Relaxed structures from a DFT study of a Ga vacancy near the interface of HfO2 on GaN(0001)

They can include metastable forms and reference structures, such as a clean host or a free molecule. Learned potentials proposed many of the starting structures, and made any amorphous part.

A periodic cell (Ga74H4Hf36N75O73, charge +1), relaxed in r2SCAN:
262
Lattice="11.4785 0 0 -0.4415 11.47 0 0.3635 -0.1144 23.3649" pbc="T T T"
N 6.724 0.408 0.092
N 0.552 1.555 0.147
N 8.951 2.59 0.086
N 5.784 3.361 0.095
N 2.571 3.98 0.065
N 4.897 6.37 0.124
N 1.84 7.015 0.133
N 10.252 7.864 0.104
N 0.999 10.237 0.121
N 10.98 4.715 0.151
N 7.002 8.625 0.219
N 4.171 9.333 0.224
N 3.689 0.947 0.328
N 8.01 5.628 0.28
N 9.33 10.914 0.343
Ga 4.374 4.558 0.701
Ga 0.561 8.414 0.697
Ga 8.818 9.066 0.726
Ga 8.485 0.835 0.789
Ga 2.255 2.181 0.77
Ga 10.74 2.895 0.796
Ga 7.554 3.777 0.781
Ga 1.267 5.25 0.776
Ga 9.838 6.1 0.822
Ga 5.844 10.068 0.847
Ga 2.802 10.577 0.754
Ga 5.397 1.612 0.869
Ga 6.628 6.851 0.95
Ga 3.559 7.594 0.885
Ga -0.333 11.367 0.987
N 2.276 2.246 2.688
N 4.44 4.559 2.724
N 0.522 8.373 2.714
N 8.888 9.134 2.74
N 8.466 0.755 2.768
N 5.366 1.535 2.812
N 10.703 2.982 2.788
N 7.592 3.801 2.764
N 1.372 5.291 2.758
N 9.784 6.091 2.783
N 3.579 7.619 2.826
N 5.826 9.972 2.81
N 2.729 10.673 2.765
N 6.661 6.846 2.863
N -0.361 11.415 2.896
Ga 3.57 1.01 3.341
Ga 2.69 3.99 3.334
Ga 6.702 0.272 3.432
Ga 0.576 1.753 3.4
Ga 8.929 2.523 3.408
Ga 5.808 3.33 3.383
Ga 11.092 4.789 3.395
Ga 8.025 5.581 3.427
Ga 4.879 6.319 3.428
Ga 1.804 7.076 3.395
Ga 10.229 7.885 3.381
Ga 7.131 8.661 3.415
Ga 4.053 9.423 3.402
Ga 0.986 10.121 3.416
Ga 9.319 10.915 3.416
N 3.355 1.226 5.323
N 5.833 3.308 5.345
N 2.639 3.709 5.326
N 6.643 0.274 5.384
N 0.863 1.847 5.365
N 8.993 2.513 5.383
N 11.102 4.805 5.365
N 8.017 5.587 5.382
N 4.86 6.301 5.386
N 1.826 7.02 5.37
N 10.22 7.879 5.357
N 7.124 8.653 5.38
N 4.007 9.462 5.373
N 0.955 10.127 5.378
N 9.372 10.973 5.382
N 2.296 2.257 5.822
Ga 0.144 -0.006 6.007
Ga 8.454 0.749 6.018
Ga 5.295 1.564 5.976
Ga 10.774 3.036 6.043
Ga 7.62 3.792 5.996
Ga 4.447 4.484 5.998
Ga 1.385 5.22 6.017
Ga 9.786 6.098 6.011
Ga 6.663 6.85 6.006
Ga 3.567 7.634 6
Ga 0.504 8.334 6.02
Ga 8.909 9.162 6.024
Ga 5.793 9.933 6.005
Ga 2.665 10.747 6.005
N 5.303 1.507 7.907
N 7.601 3.782 7.944
N 4.433 4.517 7.932
N 5.792 9.918 7.949
N 2.695 10.747 7.942
N 11.58 0.035 7.951
N 8.448 0.726 7.966
N 10.744 3.017 8.005
N 1.409 5.255 7.975
N 9.786 6.089 7.974
N 6.659 6.859 7.964
N 3.57 7.639 7.957
N 0.498 8.362 7.976
N 8.903 9.167 7.979
Ga 5.81 3.27 8.538
Ga 6.658 0.226 8.585
Ga 3.52 1.089 8.582
Ga 0.672 1.784 8.648
Ga 8.927 2.492 8.582
Ga 2.692 3.894 8.588
Ga 8.002 5.59 8.583
Ga 4.877 6.336 8.588
Ga 1.828 7.082 8.608
Ga 10.196 7.877 8.65
Ga 7.12 8.663 8.628
Ga 4.029 9.435 8.592
Ga 0.937 10.175 8.573
Ga 9.364 10.951 8.636
Ga 11.103 4.834 8.651
N 6.693 0.209 10.526
N 3.639 1.014 10.496
N 8.906 2.483 10.546
N 5.819 3.253 10.458
N 2.766 4.019 10.518
N 7.979 5.587 10.528
N 4.02 9.419 10.542
N 0.931 10.191 10.502
N 0.579 1.762 10.619
N 4.873 6.348 10.551
N 1.795 7.103 10.585
N 10.183 7.878 10.604
N 7.112 8.679 10.578
N 9.381 10.938 10.597
N 11.105 4.853 10.654
Ga 7.556 3.782 11.048
Ga 10.677 3.027 11.095
Ga 4.532 4.526 11.134
Ga 6.664 6.893 11.138
Ga 0.466 8.44 11.126
Ga 2.701 10.714 11.098
Ga 8.441 0.67 11.168
Ga 5.401 1.496 11.181
Ga 2.376 2.263 11.202
Ga 1.47 5.27 11.154
Ga 3.563 7.654 11.188
Ga 11.576 -0.028 11.277
Ga 9.697 6.119 11.305
Ga 8.874 9.16 11.341
Ga 5.765 9.942 11.264
O 10.593 2.81 12.942
O 7.513 3.673 12.911
H 8.85 9.256 12.889
O 2.49 11.039 12.872
O 5.371 1.277 12.981
O 4.814 4.218 12.953
O 2.07 5.263 12.957
O 6.407 6.898 12.976
O 0.626 8.628 12.995
O 0.32 0.084 13.143
O 8.304 0.616 13.085
O 2.52 2.397 13.074
O 9.239 6.235 13.075
O 3.388 7.871 13.067
O 5.631 9.927 13.118
Hf 8.805 2.474 13.912
Hf 1.537 7.047 13.894
Hf 0.686 1.935 14.016
Hf 6.46 5.105 14.089
Hf 3.914 0.831 14.184
Hf 5.138 8.04 14.178
Hf 1.224 10.2 14.349
Hf 3.363 4.345 14.358
O 4.713 6.038 14.61
Hf 6.872 11.094 14.623
O 11.44 5.987 14.68
Hf 9.432 6.197 15.016
O 6.808 9.018 14.97
O 8.93 4.116 15.058
O 1.872 0.805 15.169
O 1.484 3.415 15.219
O 3.081 10.45 15.169
O 10.453 1.852 15.377
O 2.423 5.923 15.43
O 7.737 1.706 15.51
O 3.982 2.538 15.474
O 1.452 8.284 15.481
O 5.561 0.39 15.556
O 7.432 6.342 15.571
O 6.031 4.102 15.775
O 11.319 10.167 15.807
O 8.537 10.735 15.866
O 4.296 8.385 16.11
O 9.693 7.95 16.233
Hf 0.699 4.961 16.332
Hf 10.698 0.18 16.683
Hf 6.003 2.229 16.706
Hf 7.826 8.849 16.651
Hf 9.367 3.153 16.911
O 9.986 5.269 16.854
Hf 4.19 10.391 16.861
Hf 2.983 7.145 17.002
Hf 2.515 2.221 17.059
O 6.235 10.169 17.139
Hf -0.007 8.6 17.187
O 4.666 5.877 17.302
O 2.433 4.365 17.369
Hf 6.691 5.472 17.412
O 0.721 6.608 17.52
O 0.832 1.209 17.551
O 7.537 3.455 17.586
O 11.387 3.62 17.623
O 3.549 0.521 17.71
O 6.9 7.512 17.91
O 2.066 8.925 17.858
O 9.79 1.444 18.046
O 4.426 2.837 18.114
O 10.641 10.213 18.205
O 6.121 0.929 18.357
O 8.208 9.583 18.666
Hf 3.844 4.754 18.783
O 8.43 5.807 18.811
Hf 10.406 5.627 18.861
O 4.43 9.854 18.858
O 3.081 6.746 19.066
O 10.425 7.661 19.129
Hf 11.511 2.261 19.191
O 5.885 4.857 19.241
Hf 6.389 10.577 19.162
O 2.121 2.715 19.308
Hf 4.325 1.143 19.624
O 10.051 3.723 19.633
Hf 7.929 7.595 19.708
Hf 2.857 8.946 19.715
Hf 9.644 10.485 19.961
O 11.396 0.576 20.326
O 8.363 0.177 20.438
O 6.449 8.928 20.441
O 2.351 10.74 20.357
O 5.542 2.511 20.702
O 1.348 5.148 20.693
O 5.712 0.062 20.752
O 1.351 7.916 20.844
O 3.902 4.724 20.932
O 9.039 8.753 21.013
Hf 6.155 4.416 21.145
O 10.061 5.903 21.077
O 4.003 7.935 21.131
O 6.899 6.465 21.177
O 2.949 1.504 21.334
O 11.675 2.878 21.282
O 7.929 3.421 21.277
Hf 10.841 7.839 21.3
O 11.165 9.874 21.257
Hf 2.141 3.369 21.376
Hf 2.633 6.452 21.405
Hf 7.091 1.34 21.501
Hf 1.435 -0.042 21.617
Hf 9.98 3.933 21.662
Hf 5.79 8.024 22.051
H 4.052 0.9 22.672
H 8.266 5.753 22.654
H 9.8 10.805 22.696

A periodic cell (Ga74H4Hf36N75O73, charge +1), relaxed in r2SCAN:
262
Lattice="11.4785 0 0 -0.4415 11.47 0 0.3635 -0.1144 23.3649" pbc="T T T"
N 6.728 0.417 0.075
N 8.964 2.604 0.093
N 5.789 3.379 0.076
N 2.576 3.973 0.108
N 4.9 6.38 0.116
N 1.842 7.025 0.124
N 10.256 7.872 0.094
N 1.001 10.251 0.104
N 0.579 1.588 0.188
N 10.989 4.723 0.159
N 7.005 8.636 0.204
N 4.171 9.345 0.214
N 8.018 5.638 0.269
N 9.338 10.926 0.324
N 3.679 0.976 0.361
Ga 4.38 4.569 0.709
Ga 0.561 8.424 0.693
Ga 8.823 9.077 0.714
Ga 8.491 0.846 0.778
Ga 10.748 2.909 0.817
Ga 7.557 3.789 0.778
Ga 1.274 5.263 0.788
Ga 9.842 6.11 0.822
Ga 5.846 10.078 0.833
Ga 2.803 10.593 0.751
Ga 5.404 1.63 0.856
Ga 2.259 2.202 0.885
Ga 6.635 6.86 0.938
Ga 3.56 7.604 0.875
Ga -0.329 11.384 0.982
N 4.458 4.572 2.708
N 0.518 8.386 2.703
N 8.889 9.138 2.721
N 2.73 10.66 2.745
N 8.479 0.764 2.751
N 5.396 1.545 2.788
N 2.288 2.255 2.829
N 10.701 2.999 2.796
N 7.593 3.816 2.754
N 1.363 5.314 2.753
N 9.785 6.101 2.78
N 6.671 6.857 2.845
N 3.58 7.617 2.81
N 5.83 9.978 2.795
N -0.361 11.418 2.883
Ga 6.72 0.276 3.423
Ga 3.626 0.975 3.405
Ga 8.919 2.534 3.412
Ga 5.81 3.337 3.384
Ga 2.71 4.053 3.412
Ga 11.093 4.804 3.414
Ga 8.027 5.591 3.428
Ga 4.893 6.331 3.422
Ga 1.802 7.097 3.397
Ga 10.227 7.895 3.381
Ga 7.136 8.667 3.406
Ga 4.06 9.416 3.395
Ga 0.986 10.131 3.419
Ga 9.32 10.914 3.41
Ga 0.546 1.749 3.497
N 3.748 0.848 5.295
N 5.817 3.317 5.344
N 2.753 4.248 5.305
N 6.72 0.238 5.368
N 0.348 1.716 5.386
N 8.898 2.534 5.377
N 11.084 4.823 5.379
N 8.013 5.599 5.381
N 4.922 6.372 5.371
N 1.804 7.116 5.363
N 10.208 7.884 5.355
N 7.128 8.653 5.365
N 4.047 9.391 5.357
N 0.944 10.144 5.378
N 9.312 10.914 5.368
Ga 8.476 0.747 6.024
Ga 5.375 1.53 5.975
Ga 7.577 3.817 6.004
Ga 4.478 4.567 5.997
Ga 1.361 5.316 6.024
Ga 9.776 6.108 6.02
Ga 6.684 6.876 6.016
Ga 3.57 7.615 6.005
Ga 0.476 8.376 6.03
Ga 8.885 9.144 6.033
Ga 5.804 9.925 6.002
Ga 2.699 10.672 6.005
Ga 11.095 11.429 6.019
Ga 10.67 3.059 6.061
N 5.384 1.495 7.908
N 4.485 4.574 7.932
N 5.794 9.911 7.949
N 2.704 10.66 7.942
N 11.518 -0.033 7.963
N 8.463 0.723 7.972
N 10.65 3.053 8.021
N 7.576 3.801 7.95
N 1.363 5.338 7.981
N 9.767 6.102 7.982
N 6.669 6.875 7.973
N 3.568 7.621 7.962
N 0.472 8.379 7.983
N 8.88 9.151 7.988
N 2.255 2.261 8.073
Ga 3.611 0.989 8.491
Ga 5.798 3.277 8.536
Ga 2.717 4.053 8.517
Ga 6.686 0.213 8.589
Ga 0.501 1.741 8.588
Ga 8.876 2.504 8.598
Ga 7.993 5.595 8.595
Ga 4.899 6.356 8.601
Ga 1.809 7.121 8.618
Ga 7.115 8.661 8.646
Ga 4.038 9.402 8.598
Ga 0.928 10.176 8.576
Ga 11.082 4.849 8.657
Ga 10.182 7.878 8.661
Ga 9.337 10.919 8.656
N 3.629 1.003 10.439
N 6.687 0.2 10.532
N 5.803 3.258 10.456
N 2.754 4.042 10.475
N 7.965 5.585 10.541
N 0.919 10.192 10.506
N 0.539 1.757 10.578
N 8.876 2.479 10.564
N 4.868 6.358 10.564
N 1.785 7.118 10.597
N 10.17 7.877 10.618
N 7.102 8.68 10.597
N 4.02 9.415 10.55
N 9.36 10.929 10.618
N 11.091 4.857 10.663
Ga 5.385 1.497 11.145
Ga 2.352 2.267 11.111
Ga 10.655 3.028 11.085
Ga 7.535 3.782 11.064
Ga 4.517 4.53 11.123
Ga 1.456 5.278 11.143
Ga 0.452 8.444 11.133
Ga 2.692 10.713 11.078
Ga 8.425 0.666 11.186
Ga 6.657 6.894 11.152
Ga 3.554 7.655 11.198
Ga 11.561 -0.029 11.268
Ga 9.686 6.117 11.313
Ga 5.756 9.943 11.283
Ga 8.862 9.155 11.365
O 5.341 1.295 12.941
O 10.586 2.8 12.934
O 7.501 3.663 12.927
O 4.81 4.231 12.943
O 2.068 5.265 12.944
H 8.843 9.242 12.914
O 2.494 11.033 12.856
O 2.491 2.391 13.006
O 6.402 6.898 12.991
O 0.616 8.628 13.002
O 0.321 0.08 13.135
O 8.289 0.605 13.106
O 9.224 6.224 13.082
O 3.381 7.868 13.08
O 5.62 9.93 13.139
Hf 8.807 2.464 13.915
Hf 1.53 7.044 13.892
Hf 0.695 1.936 13.985
Hf 6.459 5.105 14.094
Hf 3.915 0.829 14.163
Hf 5.133 8.039 14.185
Hf 3.358 4.349 14.341
Hf 1.227 10.197 14.337
O 4.709 6.029 14.621
O 11.437 5.976 14.677
Hf 6.884 11.074 14.652
Hf 9.431 6.183 15.019
O 6.822 8.995 14.967
O 8.936 4.104 15.062
O 1.883 0.811 15.151
O 1.486 3.412 15.201
O 3.086 10.443 15.154
O 10.46 1.842 15.371
O 3.98 2.541 15.446
O 2.417 5.916 15.427
O 5.562 0.397 15.537
O 7.756 1.698 15.534
O 1.452 8.278 15.479
O 7.435 6.334 15.583
O 6.041 4.096 15.78
O -0.144 10.166 15.803
O 8.556 10.714 15.87
O 4.297 8.376 16.114
O 9.702 7.939 16.23
Hf 0.698 4.949 16.328
Hf 7.837 8.826 16.647
Hf 10.711 0.178 16.675
Hf 6.012 2.225 16.7
Hf 4.194 10.39 16.845
Hf 9.367 3.135 16.912
O 9.986 5.256 16.857
Hf 2.524 2.214 17.032
Hf 2.989 7.125 17.003
O 6.245 10.179 17.107
Hf 0.004 8.592 17.178
O 4.659 5.858 17.31
O 2.43 4.349 17.365
Hf 6.686 5.459 17.422
O 0.849 1.205 17.549
O 0.722 6.594 17.518
O 7.54 3.446 17.596
O 11.389 3.607 17.619
O 3.554 0.514 17.697
O 6.898 7.505 17.912
O 2.068 8.904 17.857
O 9.806 1.431 18.048
O 4.431 2.829 18.096
O 10.653 10.204 18.199
O 6.12 0.921 18.349
O 8.212 9.574 18.654
Hf 3.833 4.728 18.796
O 8.427 5.794 18.815
O 4.44 9.828 18.834
Hf 10.404 5.617 18.858
O 3.078 6.723 19.075
O 10.417 7.649 19.126
Hf 6.391 10.567 19.142
Hf 11.535 2.258 19.192
O 5.874 4.847 19.249
O 2.148 2.712 19.326
Hf 4.322 1.146 19.613
O 10.069 3.714 19.637
Hf 7.936 7.59 19.704
Hf 2.864 8.935 19.706
Hf 9.652 10.48 19.948
O 11.404 0.571 20.323
O 2.352 10.733 20.336
O 8.363 0.167 20.42
O 6.455 8.925 20.43
O 5.709 0.05 20.732
O 5.542 2.505 20.692
O 1.356 5.121 20.718
O 1.353 7.903 20.831
O 3.904 4.706 20.955
O 9.044 8.754 21.007
O 10.069 5.894 21.078
O 4.007 7.933 21.127
Hf 6.161 4.406 21.154
O 6.903 6.461 21.174
O 11.177 9.866 21.24
O 2.96 1.485 21.343
O 11.681 2.859 21.297
O 7.937 3.406 21.272
Hf 10.845 7.834 21.292
Hf 2.149 3.347 21.42
Hf 2.636 6.443 21.399
Hf 7.089 1.325 21.479
Hf 1.45 -0.055 21.606
Hf 9.987 3.923 21.662
Hf 5.796 8.023 22.04
H 8.281 5.759 22.641
H 3.988 0.968 22.707
H 9.807 10.816 22.677

A periodic cell (Ga74H4Hf36N75O73, charge +1), relaxed in r2SCAN:
262
Lattice="11.4785 0 0 -0.4415 11.47 0 0.3635 -0.1144 23.3649" pbc="T T T"
N 6.762 0.444 0.042
N 8.988 2.639 0.097
N 5.797 3.423 0.081
N 2.592 3.989 0.142
N 4.904 6.412 0.15
N 10.273 7.883 0.084
N 0.999 10.266 0.061
N 0.619 1.635 0.192
N 11.011 4.748 0.171
N 1.871 7.049 0.162
N 7.031 8.646 0.185
N 4.198 9.365 0.19
N 3.7 1.009 0.332
N 8.033 5.656 0.269
N 9.365 10.948 0.299
Ga 4.389 4.597 0.729
Ga 0.571 8.444 0.683
Ga 8.846 9.096 0.697
Ga 2.811 10.615 0.666
Ga 8.526 0.874 0.757
Ga 5.431 1.654 0.824
Ga 10.774 2.937 0.826
Ga 7.57 3.811 0.782
Ga 1.292 5.283 0.814
Ga 9.856 6.127 0.823
Ga 5.883 10.107 0.79
Ga 2.29 2.219 0.931
Ga 6.655 6.88 0.94
Ga 3.583 7.645 0.903
Ga -0.303 11.422 0.96
N 2.699 10.665 2.63
N 8.525 0.796 2.722
N 4.468 4.598 2.728
N 0.516 8.399 2.699
N 8.901 9.159 2.709
N 5.872 10.022 2.744
N 5.426 1.551 2.757
N 10.735 3.02 2.802
N 7.602 3.83 2.759
N 1.385 5.335 2.775
N 9.788 6.114 2.782
N 6.681 6.88 2.849
N 2.343 2.24 2.893
N 3.604 7.684 2.867
N -0.344 11.441 2.863
Ga 3.676 0.908 3.33
Ga 4.08 9.524 3.295
Ga 6.781 0.308 3.399
Ga 8.949 2.56 3.406
Ga 5.814 3.341 3.37
Ga 2.724 4.066 3.444
Ga 11.106 4.825 3.414
Ga 8.03 5.606 3.429
Ga 4.905 6.359 3.419
Ga 1.808 7.128 3.388
Ga 10.225 7.908 3.374
Ga 7.143 8.696 3.384
Ga 0.988 10.148 3.382
Ga 9.343 10.935 3.394
Ga 0.569 1.759 3.512
N 4.089 0.296 5.162
N 4.109 10.161 5.172
N 6.876 0.303 5.342
N 5.79 3.272 5.335
N 2.75 4.272 5.329
N 0.357 1.726 5.401
N 8.926 2.577 5.372
N 11.076 4.846 5.38
N 7.985 5.607 5.385
N 4.931 6.389 5.378
N 1.768 7.154 5.365
N 10.175 7.884 5.354
N 7.094 8.682 5.352
N 0.876 10.14 5.356
N 9.332 10.915 5.355
Ga 11.506 -0.021 6.022
Ga 8.561 0.788 6.024
Ga 5.474 1.451 5.957
Ga 7.569 3.811 5.996
Ga 4.478 4.525 6
Ga 1.341 5.298 6.027
Ga 9.754 6.108 6.021
Ga 6.685 6.907 6.024
Ga 0.424 8.38 6.04
Ga 8.87 9.163 6.024
Ga 5.887 10.048 5.987
Ga 10.689 3.076 6.062
Ga 3.481 7.333 6.102
Ga 2.49 10.647 6.143
N 5.369 1.484 7.885
N 7.564 3.8 7.945
N 4.481 4.58 7.935
N 5.785 9.925 7.929
N 11.506 -0.026 7.971
N 8.466 0.735 7.977
N 2.248 2.264 8.037
N 10.649 3.063 8.026
N 1.356 5.35 7.987
N 9.753 6.105 7.985
N 6.661 6.887 7.978
N 3.556 7.625 7.971
N 0.45 8.387 7.992
N 8.865 9.162 7.984
N 2.662 10.66 8.009
Ga 3.598 1.014 8.509
Ga 5.788 3.269 8.53
Ga 2.705 4.045 8.513
Ga 6.688 0.226 8.594
Ga 0.505 1.752 8.59
Ga 8.876 2.515 8.602
Ga 7.981 5.593 8.595
Ga 4.91 6.344 8.623
Ga 1.769 7.126 8.646
Ga 7.104 8.673 8.648
Ga 4.041 9.419 8.599
Ga 0.875 10.175 8.63
Ga 11.072 4.854 8.664
Ga 10.154 7.881 8.667
Ga 9.326 10.929 8.667
N 3.623 1.001 10.446
N 5.792 3.252 10.45
N 6.679 0.2 10.532
N 2.746 4.04 10.472
N 7.952 5.582 10.54
N 4.011 9.412 10.543
N 0.9 10.188 10.54
N 0.532 1.755 10.584
N 8.869 2.481 10.568
N 4.857 6.357 10.571
N 1.773 7.119 10.608
N 10.153 7.876 10.622
N 7.088 8.682 10.597
N 9.348 10.928 10.627
N 11.083 4.858 10.668
Ga 2.345 2.265 11.115
Ga 10.649 3.027 11.09
Ga 7.522 3.778 11.064
Ga 4.505 4.523 11.127
Ga 1.451 5.27 11.149
Ga 2.683 10.714 11.083
Ga 8.416 0.669 11.192
Ga 5.374 1.495 11.153
Ga 6.65 6.894 11.158
Ga 3.545 7.656 11.206
Ga 0.43 8.439 11.155
Ga 11.545 -0.022 11.285
Ga 9.672 6.112 11.315
Ga 5.746 9.944 11.29
Ga 8.847 9.156 11.372
O 5.338 1.288 12.948
O 10.579 2.795 12.939
O 7.491 3.653 12.925
O 4.807 4.223 12.944
O 2.069 5.257 12.945
H 8.826 9.234 12.92
O 2.488 11.021 12.861
O 2.489 2.38 13.008
O 6.394 6.888 12.992
O 0.598 8.614 13.015
O 0.31 0.07 13.148
O 8.279 0.598 13.111
O 9.206 6.216 13.082
O 3.373 7.863 13.081
O 5.606 9.922 13.141
Hf 8.799 2.456 13.916
Hf 1.523 7.03 13.896
Hf 0.691 1.927 13.986
Hf 6.458 5.095 14.099
Hf 3.914 0.814 14.166
Hf 5.124 8.028 14.19
Hf 3.358 4.337 14.346
Hf 1.222 10.184 14.343
O 4.707 6.019 14.624
O 11.428 5.959 14.668
Hf 6.884 11.061 14.666
Hf 9.423 6.174 15.019
O 6.82 8.981 14.958
O 8.906 4.099 15.06
O 1.881 0.804 15.158
O 1.483 3.401 15.193
O 3.081 10.428 15.159
O 10.453 1.838 15.37
O 3.979 2.524 15.449
O 2.412 5.904 15.421
O 5.557 0.383 15.542
O 7.753 1.688 15.543
O 1.444 8.267 15.479
O 7.427 6.335 15.594
O 6.03 4.084 15.781
O -0.148 10.157 15.803
O 8.556 10.695 15.873
O 4.29 8.354 16.118
O 9.702 7.925 16.226
Hf 0.69 4.929 16.32
Hf 7.829 8.789 16.642
Hf 10.707 0.17 16.674
Hf 6.005 2.21 16.705
O 9.977 5.249 16.845
Hf 4.188 10.367 16.847
Hf 9.352 3.121 16.911
Hf 2.524 2.195 17.028
Hf 2.986 7.091 17.012
O 6.246 10.159 17.093
Hf 0.009 8.576 17.175
O 2.434 4.326 17.342
O 4.642 5.83 17.32
Hf 6.664 5.446 17.429
O 0.731 6.573 17.504
O 0.847 1.205 17.558
O 7.526 3.434 17.6
O 11.368 3.601 17.615
O 3.547 0.488 17.709
O 6.88 7.49 17.923
O 2.072 8.878 17.861
O 9.795 1.422 18.039
O 4.411 2.792 18.112
O 10.661 10.195 18.187
O 6.131 0.899 18.346
O 8.221 9.542 18.641
Hf 3.809 4.688 18.817
Hf 10.39 5.606 18.842
O 8.418 5.786 18.803
O 4.449 9.802 18.832
O 3.06 6.683 19.086
O 10.456 7.637 19.11
Hf 6.404 10.537 19.126
Hf 11.528 2.264 19.2
O 5.855 4.819 19.253
O 2.09 2.805 19.353
Hf 4.34 1.094 19.623
O 10.06 3.716 19.638
Hf 7.931 7.57 19.716
Hf 2.874 8.896 19.709
Hf 9.668 10.457 19.931
O 11.412 0.559 20.311
O 2.39 10.71 20.335
O 8.381 0.142 20.391
O 6.468 8.911 20.431
O 5.733 0.015 20.724
O 5.549 2.471 20.702
O 1.336 5.133 20.838
O 1.385 7.892 20.863
O 3.898 4.68 20.973
O 9.062 8.734 20.993
O 10.044 5.899 21.063
O 4.031 7.908 21.117
Hf 6.157 4.374 21.159
O 6.896 6.436 21.18
O 11.201 9.842 21.197
O 2.956 1.483 21.298
O 11.643 2.842 21.308
O 7.94 3.381 21.265
Hf 10.867 7.813 21.28
Hf 7.119 1.301 21.446
Hf 2.109 3.334 21.468
Hf 2.666 6.426 21.451
Hf 1.466 -0.077 21.576
Hf 9.98 3.928 21.667
Hf 5.805 8.018 22.047
H 8.287 5.776 22.642
H 3.986 1.041 22.684
H 9.831 10.831 22.651
